First-principles data

Calculations on C6H13ClN2 [Cmc21] with r2SCAN+D3(BJ) (remark: doubtful) yield a direction-averaged hole mass mh (harmonic mean) of 7.307 m0.